When HfO2:La (Pca2₁, 12.5% cation-site substitution, 3.12% of O sites vacant for charge balance) ((111)-oriented film, ε = 0% (biaxial), one Hf28La4O62 special quasirandom structure, monodomain, x1 along the long cell axis, x3 along P referenced to fluorite) is calculated with r2SCAN meta-GGA (remark: not checked against measurements), the C44 is 73 GPa, the C55 is 52 GPa and the C66 is 84 GPa.
We ran HSE06 on r²SCAN geometries on an additional copper atom in the amorphous Al3O3N matrix (charge state +1, EF at midgap, averaged over the lowest-energy site of each cell) (remark: not checked against measurements; a learned potential made the glass; the glass settled further in some cells) and found that its solution energy (atomic Cu reference) is -2.22 eV.
When HF* → F* + H* on Si-terminated Mo5Si3(110) is calculated with rev-vdW-DF2 (remark: not checked against measurements), the reaction energy for separately adsorbed reactants and products is -1.48 eV.
We ran HSE06 on r²SCAN geometries on an O atom (bonded to 2 In and 2 Zn; 2.98 Å from the defect) at an O vacancy holding two H (charge 0; as two H on metals; the missing O was bonded to 2 In, 1 Ga and 1 Zn; nearest metals Ga at 1.7 Å, Zn at 2.0 Å, In at 2.2 Å, In at 2.6 Å and Zn at 3.3 Å) in a-InGaZnO4 model prepared by cooling at 3 K/ps (remark: such values missed their lab check; a learned potential made the glass) and found that its nuclear quadrupole coupling constant C_Q of ¹⁷O is -1.77 MHz.